Compound	Symmetry	System	Method	Remark	Result
Ni2Y2Sr4O9	Fmmm	-	PBE+U	-	magnetic moment 0.0 μB per atom
SnHfSr2O6	C2/m	(001)-plane biaxial strain: +2%, cell clamped out of plane	GGA-PBE	-	mean distance to the nearest neighbour 2.197 Å; shortest distance from Hf to its first shell of neighbours 2.102 Å; longest distance from Hf to its first shell of neighbours 2.109 Å
NdCsTe2	R-3m	-	HSE	-	magnetic moment 0.7 μB per atom
Nb2TaCs3O9	Cmmm	-	GGA-PBE	doubtful: it includes the strain energy of another functional's geometry	formation energy -2.3 eV per atom
Al2SeS	P-6m2	-	PET-OMat-S+D3(BJ) (machine-learned potential)	-	bulk modulus 32 GPa
Ge3STe2	I4/mmm	-	PET-OMAD-S (machine-learned potential)	-	bulk modulus 54 GPa
GaB5As6	Pmm2	-1% uniaxial strain parallel to [001]	r²SCAN	-	longest distance from As to its first shell of neighbours 2.317 Å; mean transverse strain 0.220 %
Na6SiTe	P-6m2	-	GGA-PBE	-	volume 29 Å³ per atom